Within r2SCAN+rVV10 with independent particles and G0W0's gap, at 589 nm, orthorhombic Rb$_2$O$_2$ (space group Immm, No. 71) (gap: G0W0, wavelength: 589, thickness: 500) is found to have a refractive index at 589 nm, if that lies below the direct gap of 1.59 and a birefringence at 589 nm, if that lies below the direct gap of 0.117.
Within r2SCAN meta-GGA, tetragonal In$_6$Pt$_2$Ni (space group I4/mmm, No. 139) is found to have a volume of 21.1 Å³/atom.
Within r2SCAN meta-GGA, orthorhombic PtLaH$_5$ (space group Amm2, No. 38) is found to have a density of 7.55 g/cm³, an energy above competing phases of 47 meV/atom and a cohesive energy of 3.53 eV/atom.
Within r2SCAN+U+rVV10, beta-TiCl3 (space group P63/mcm) is found to have a largest atomic moment of 0.73 μB, a magnetisation of 0.00 T and a lead of parallel spins over the best other order of -187 meV per magnetic atom.
Within r2SCAN meta-GGA, orthorhombic CuMn$_3$Li$_2$As$_3$ (space group Pmmn, No. 59) is found to have a magnetic moment of 0.00 μB/atom.
triclinic Cs$_3$SbS$_2$F$_4$ (space group P1, No. 1) (start: HSE06) was studied in derived from G0W0 from HSE06, where its widening of HSE06's gap by G0W0 equals 1.72 eV.
TcSi2 (space group Fm-3m) was studied in r2SCAN meta-GGA, where its density equals 5.55 g/cm³, its energy above competing phases equals 576 meV/atom, its cohesive energy equals 5.15 eV/atom and its states at Fermi level equals 0.78 per eV per atom.
Within DFT (PBE), tetragonal PbPt$_2$Pd$_5$ (space group P4/mmm, No. 123) is found to have a formation energy of -0.12 eV/atom.